model-3 Si dangling bond (back-bonds: 2 Si, 1 O) near SiO2 on Si(001), 0.7 Å into the Si from interface 2, total charge 0, reaction: Si-H + HF → Si-F + H2 / r²SCAN + harmonic transition-state theory (remark: one path at one site in one model; an end point may not be fully relaxed; the path dips below its end; the products have a lower arrangement; only H's modes are counted; no tunnelling; not checked against measurements) / k_H/k_D for the reverse reaction at 125 °C: 2.2 / k_H/k_D for the reverse reaction at 400 °C: 2.1